First-principles data

r2SCAN on r2SCAN+rVV10 geometries gives a free-standing (111) film of 5 cation layers cut from non-polar orthorhombic (Pbcn) ZrO2 (indexed on a 5.0 × 5.6 × 5.2 Å cell, with 1 HF taken up on each face per 48 Å² cell) (remark: not checked against measurements; the Pbcn crystal isn't quite a minimum; it may have no barrier to the lower form; sensitive to the arrangement of H; only metastable) an absolute value of the vacuum-level discontinuity across the film of 0.00 eV.